Simulation summary

Hf3ZrCN3 (Pmm2), neutral B interstitial, 32-atom cell by DFT-PBEsol -> D(E) averaged from about 0.4 eV below to about 0.4 eV above EF 0.229 states/eV per atom
Na4Li2ZnGa2 (Cm) by DFT-PBEsol -> ΔHf -0.01 eV atom⁻¹
ordered NiGe0.5Si0.5 (P21/m) by DFT-r2SCAN -> ΔHf -0.36 eV atom⁻¹
ordered Cs0.5Li1.5S (P-3m1) by DFT-PBE -> theoretical largest energy gap near the Fermi level 2.681 eV, theoretical HOMO-LUMO gap 2.681 eV
LaPd2In (P63/mmc) by DFT-PBEsol -> D(E) averaged from about 0.2 eV below to about 0.2 eV above EF 0.526 states/eV per atom
Al2RhRu (Pm) by DFT-PBE -> lattice parameter a 5.196 Å, b-axis lattice constant 4.242 Å, c lattice constant 7.346 Å
beta-gallium(II) sulfide (P63/mmc), two-dimensional structure, 3L by rev-vdW-DF2 -> theoretical direct band gap 1.864 eV; vs observed: bulk GaS (hexagonal layered, P63/mmc): smallest direct gap = 3.1 eV
Si3CGe2(100) slab (Imm2), thickness t = 5.4 Å by DFT-PBEsol -> specific surface energy 1.23 J m-2
ScInGaN3 (Cm) by DFT-PBEsol -> CBM effective mass 0.26 mₑ
ordered Mg0.5Cd0.5AlGaO4 (Imm2) by DFT-PBEsol -> ΔHf -2.39 eV atom⁻¹
SnTiBa2O6 (P4mm) by RPBE (remark: doubtful: it includes the strain energy of another functional's geometry) -> ΔHf -2.37 eV atom⁻¹
O'3-sodium nickel oxide(100) slab, thickness t = 10.1 Å by DFT-HSE06 (remark: doubtful: this k-mesh is coarse for a metal) -> VBM depth below vacuum 7.11 eV
Zn2Ag4Si2S5O3 (P1) by DFT-r2SCAN -> theoretical band gap 1.33 eV
chalcopyrite BeSiAs2(110) slab (I-42d), thickness t = 3.8 Å by WC (remark: doubtful: it includes the strain energy of another functional's geometry) -> specific surface energy 0.81 J m-2
lonsdaleite silicon(10-11) slab, H-terminated 10.3 Å slab by HSE06@PBE -> theoretical direct band gap 1.847 eV; vs observed: bulk Si (diamond, Fd-3m): smallest direct gap = 3.4 eV (approximate)
ordered CsAl0.5Ga0.5S2 (C2) by DFT-PBEsol -> incompressibility 17 GPa
ordered Si0.5Ge0.25Sn0.25(11-20) slab (P3m1), H-terminated 6.1 Å slab by MACE-MPA-0 (machine-learned potential) -> surface energy referenced to the bulk and molecular H2 0.156 J m-2
ordered Hg0.5Mg0.5S (P3m1) by DFT-r2SCAN -> theoretical band gap 1.18 eV
ordered W0.75Mo0.25O3 (Pmm2), Nb on the W site (Nb_{W}) (site 2 of 2), 1 out of 6 by PET-OMAD-S (machine-learned potential) -> ΔE_sub -0.21 eV
BiCa6SiN2 (Fm-3m), neutral Bi on the Si site (Bi_{Si}), 40 atoms per supercell by DFT-r2SCAN -> D(E) averaged from about 0.4 eV below to about 0.4 eV above EF 0.379 states/eV per atom
scheelite-type yttrium arsenate(001) slab, thickness t = 11.1 Å by vdW-DF -> electron affinity χ 3.35 eV
B2 AlRu (Pm-3m) by DFT-PBEsol -> D(E) averaged from about 0.4 eV below to about 0.4 eV above EF 0.736 states/eV per atom
ordered Cd0.5Zn0.5Te (P-4m2), neutral vacancy on the Zn sublattice (V_{Zn}), 32 atoms per supercell by DFT-PBEsol -> average outward displacement of the defect's nearest neighbors -0.190 Å, largest atomic shift in the host crystal 0.198 Å
cristobalite-like GeSe2 (I-42d) by DFT-PBE -> theoretical band gap 1.41 eV; vs observed: GeSe2 (amorphous): optical gap = 2.24 eV (298 K, approximate)
wurtzite InP (P63mc), Cd substituting for In, 1 in 18 by PBE+D3(BJ) (remark: doubtful: it includes the strain energy of another functional's geometry) -> ΔE_sub 0.93 eV
Zn5Mg2O7 (R3m), neutral Zn on the Mg site (Zn_{Mg}) (site 1 of 2), supercell size: 42 atoms, reference: pure elements by DFT-PBEsol (remark: doubtful: it includes the strain energy of another functional's geometry) -> energy of formation 2.24 eV
PtK2C2 (P-3m1), N on the C site (N_{C}), 1 out of 12 by rev-vdW-DF2 -> theoretical largest energy gap near the Fermi level 0.701 eV, theoretical HOMO-LUMO gap 0.000 eV
BiRh2Zr2Sb (R3m), Sn on the Bi site (Sn_{Bi}), 1 out of 4 by DFT (LDA) (remark: doubtful: it includes the strain energy of another functional's geometry) -> ΔE_sub 0.07 eV
Sn2Cr(0001) slab (P6422), thickness t = 5.0 Å by DFT (LDA) (remark: doubtful: it includes the strain energy of another functional's geometry) -> specific surface energy 0.77 J m-2
YTeF (P4/nmm), (100) surface, 12.2 Å film by LAK -> electron affinity χ 3.47 eV
ordered Ge0.75Si0.25O2 (Cmmm), Bi on the Ge site (Bi_{Ge}) (site 2 of 2), 1 out of 6 by DFT-PBEsol -> lattice parameter a 6.385 Å, b-axis lattice constant 6.266 Å, c lattice constant 5.855 Å, ⟨d⟩ from the doped site to its 6 NNs 2.129 Å, volume change per atom 7.429 %
Ru2IrNiSi8 (P2/m) by DFT-PBEsol -> ΔHf -0.43 eV atom⁻¹